DFT results

An O atom (bonded to 3 In and 1 Ga at 1.91 to 2.38 Å) in a-In-Ga-O (cation ratio In:Ga = 2:1) (non-defective cell, melt-quench realization 5) was studied in HSE06 on r2SCAN geometries (remark: such values missed their lab check; a learned potential made the glass), where its C_Q (e²qQ/h) of ¹⁷O equals -2.26 MHz.